Calculated properties

Compound; Case; Functional; Formation energy with Fermi level in mid gap [eV]
wurtz-stannite Ag2CdGeS4; Sb_Ge, in the growth that favours it most; r²SCAN with HSE06 band edges; 0.69